Computed values

| Formula | Space group | System | Method | Remark | Result |
|---|---|---|---|---|---|
| InAl3C3 | P-6m2, #187 | - | LDA | - | near-Fermi-level density of states (DOS, window half-width ≈ 0.4 eV) 0.262 states/eV per atom |
| KLiAu2S2 | Amm2 | - | PBE | doubtful: the cell's symmetry or starting geometry may have kept it from a lower structure | unit-cell edge length a 6.453 angstrom; unit-cell edge length b 5.868 angstrom; cell parameter along the c axis 8.436 angstrom; ρ 5.241 g/cm³; average nearest-neighbor distance 2.513 angstrom; shortest interatomic contact 2.326 angstrom |
| (100)-oriented PtNiGeSi surface | Pmn21, #31 | 5.4 Å thick film | PBE | - | specific surface energy 1.38 J/m² |
| (110)-oriented YHg surface | Pm-3m, #221 | 10.4 Å thick film | PBEsol | - | work function Φ 3.62 eV |
| Sn2CGe | R3m, #160 | - | LDA | - | second-order elastic constant C33 180.1 GPa; second-order elastic constant C44 41.42 GPa |
| fluorite-type CoSi2 | Fm-3m | (111) surface, 18.3 Å film | PBEsol | - | near-Fermi-level density of states (DOS, window half-width ≈ 0.2 eV) 0.470 states/eV per atom |
| CdTe | P3m1 | - | PBE | - | unit-cell edge length a 4.676 angstrom; cell parameter along the c axis 7.665 angstrom |
| (010)-oriented Pt3Se4Te2 surface | C2/m, #12 | 5.8 Å thick film | LDA | doubtful: it includes the strain energy of another functional's geometry | specific surface energy 0.99 J/m² |
| GeSb2SeTe3 | R3m | As substituting for Se, under -1.5% of biaxial strain in the (0001) plane (on the ordered crystal's own axes), 1 in 4 | rVV10 | - | unit-cell edge length a 4.225 angstrom; cell parameter along the c axis 41.78 angstrom; average distance from the dopant site to its 3 nearest neighbors 2.826 angstrom; atomic volume change ΔΩ/Ω_0 -0.438 % |
| (11-20)-oriented MgZn3O4 surface | P3m1, #156 | 8.1 Å thick film | PBEsol | - | EA 4.19 eV |
| InGaAl2SiO8 | Cm, #8 | - | SevenNet-0 (machine-learned potential) | - | polycrystalline transverse sound velocity 3.850 km/s; Debye temperature from elastic wave velocities 580.1 K |
| HgMgZn4S4Se2 | Cm, #8 | - | r2SCAN+D4 | doubtful: it includes the strain energy of another functional's geometry | mixing energy relative to HgZn5S4Se2 and HgMg5S4Se2 in the Cm structure 6.881 meV/atom |
| TaNb2CN2 | P3m1, #156 | Bi dopant on a Nb site (next to 6 N), 1 of 8 replaced | LDA | doubtful: it includes the strain energy of another functional's geometry | substitutional energy 7.29 eV |
| Mo3Sn | - | (0001) slab, approximately 9 Å thick | PBEsol | - | near-Fermi-level density of states (DOS, window half-width ≈ 0.2 eV) 0.467 states/eV per atom |
| ZnSiSb2 | R3m, #160 | Ga dopant on a Zn site, 1 of 7 replaced | PBE+D3(BJ) | - | near-Fermi-level density of states (DOS, window half-width ≈ 0.4 eV) 0.231 states/eV per atom |
| Mg4S3Te | P3m1 | (11-20) surface, 6.2 Å film | PBEsol | - | EA 3.09 eV |